With GGA-PBEsol, we obtain for Cu4FeS4 (I-42m, #121) (remark: without LO-TO splitting) a top zone-centre optical mode of 376 cm-1.
Calculations on N2NbY (R-3m, #166) with r²SCAN yield an E_form of -1.57 eV/atom.
Calculations on AsAuNaRb (Ama2, #40) with GGA-PBEsol (remark: without LO-TO splitting) yield a top zone-centre optical mode of 219 cm-1.
Calculations on SbSAt (P21/m) with DFT-LDA yield an E_form of -0.36 eV/atom.
Calculations on V4I5Br3 (Cm) with PBEsol+SOC (remark: not the ground state) yield a maximum spin magnetic moment on a single atom of 2.648 μB and a magnitude of the largest atomic orbital magnetic moment of 0.016 μB.
With GGA-PBEsol, we obtain for F6In2RbY (R3, #146) (at a pressure of 1.5 GPa) a cell length a of 6.632 Å, a c-axis lattice parameter of 14.91 Å, a density of 4.542 g/cm³, an average nearest-neighbor distance of 2.296 Å, a minimum distance from F to its nearest neighbors of 2.135 Å and a longest F bond length in the first coordination shell of 2.438 Å.
With DFT-LDA, we obtain for AsPZr2 (R3m, #160) a mean density of states in a window of roughly ±0.2 eV centred on E_F of 0.190 states/eV per atom and a ⟨v_F⟩ of 3.461 10⁵ m/s.
Calculations on Br2Sr2Te (R-3m, #166) (+0.75% strain applied along the [0001] axis) with r²SCAN+D3(BJ) yield a cell volume per atom of 37.1 Å3/atom.
With DFT-LDA, we obtain for dichromium trisulfide (R-3c, #167) a magnetic moment per atom of 1.20 μB/atom.
With r²SCAN, we obtain for HgCd3SeTe3 (P3m1) an effective mass of electrons of 0.05 m_0.
With r²SCAN, we obtain for MoNb (Fd-3m, #227) a resistivity ρ at 300 K of 5.3 μΩ cm.
Calculations on copper germanium sulfide (Imm2, #44) (-2.25% [010] uniaxial strain, lateral dimensions fixed) with MACE-MPA-0 (machine-learned potential) yield a total energy per atom referenced to zero strain of 3.783 meV/atom and an applied uniaxial stress (σ > 0 for tension) of -2.914 GPa.
Calculations on Ta3Cu (Pm-3n) with r²SCAN yield a mean density of states in a window of roughly ±0.2 eV centred on E_F of 1.338 states/eV per atom, a Hill-averaged shear modulus G_H of 75.04 GPa, a Hill Young's modulus E_H of 199.8 GPa, a c11 of 364.4 GPa, a c12 of 114.1 GPa and a c44 of 52.58 GPa.
Calculations on Al3As6In4P (R3m, #160) with MACE-MPA-0 (machine-learned potential) yield a cell volume per atom of 26.3 Å3/atom.
With PET-OMAD-S (machine-learned potential), we obtain for PtSiTi (P-62m, #189) an elastic Debye temperature θ_D of 393.9 K.
Calculations on AgBC4N4 (P-43m) (+0.75% uniaxial strain along [111]) with GGA-PBEsol yield a low-frequency dielectric constant of 3.0.
With sX-LDA, we obtain for Ga2HfPt4Y (P-6m2, #187) a theoretical energy gap of 0.00 eV.
Calculations on IrTa (Pnma, #62) with PET-OMat-S (machine-learned potential) yield a Hill-averaged shear modulus G_H of 100.5 GPa, a Hill Young's modulus E_H of 265.3 GPa, an energy relative to the P4/mmm phase of -8.26 meV/atom, an isotropic Poisson ratio (VRH) of 0.320, an isotropic aggregate V_P of 4.488 km/s and a transverse sound velocity v_t of the polycrystalline aggregate of 2.308 km/s.
Calculations on AlIn3PSb3 (Amm2, #38) with GGA-PBEsol (remark: without LO-TO splitting) yield a top zone-centre optical mode of 321 cm-1.
Calculations on HfSe6TiZr (P312, #149) (at a pressure of 1.5 GPa) with BEEF-vdW yield a cell volume per atom of 24.3 Å3/atom.
With HSE, we obtain for AuO2Sc (R-3m, #166) a theoretical min. direct gap of 3.015 eV.
With optB86b-vdW, we obtain for CdCN2 (R-3m) (+0.75% uniaxial strain along [11-20]) a total energy per atom referenced to zero strain of 0.119 meV/atom and an applied uniaxial stress (σ > 0 for tension) of 0.580 GPa.
With DFT-LDA, we obtain for Hf2TiS3 (P-62c) a theoretical energy gap of 0.00 eV.
Calculations on Ba3S4Sn (Pmm2, #25) with HSE yield a lowest optical-branch frequency at the BZ center (negative for an imaginary mode) of 19.83 cm-1.
With rVV10, we obtain for HfSe6SnZr (R3, #146) a mean density of states in a window of roughly ±0.2 eV centred on E_F of 0.248 states/eV per atom.
With rev-vdW-DF2, we obtain for AlN3ScY (P3m1, #156) (+1.6% strain applied along the [1-100] axis) a theoretical min. direct gap of 1.482 eV.
Calculations on AuLaSb2Zn (P3m1, #156) with PET-MAD-S 1.6 (machine-learned potential) yield a lowest optical-branch frequency at the BZ center (negative for an imaginary mode) of 51.56 cm-1.
With DFT-LDA, we obtain for ScAuGe (F-43m) (+0.8% uniaxial strain along [111]) a total energy per atom referenced to zero strain of 0.622 meV/atom and an applied uniaxial stress (σ > 0 for tension) of 1.310 GPa.
Calculations on P2SeTa2Te (C2, #5) with HSE yield a mean density of states in a window of roughly ±0.4 eV centred on E_F of 0.298 states/eV per atom and a ΔH_mix relative to TaPSe (Immm) and TaPTe (Immm) of 33.20 meV/atom.
Calculations on Al4NbZr (P6/mmm, #191) with DFT-LDA (remark: doubtful: the cell and its end members may not have kept one structure) yield a ΔH_mix relative to NbAl2 (P6/mmm) and ZrAl2 (P6/mmm) of 38.57 meV/atom.
With AM05, we obtain for CaO2Sr (R-3m, #166) (ε_biax = -4.5% in the (11-20) plane) a cell volume per atom of 14.5 Å3/atom.
Calculations on Ni2PdPtSi2 (P4mm, #99) with rev-vdW-DF2+SOC yield a mean density of states in a window of roughly ±0.2 eV centred on E_F of 0.161 states/eV per atom.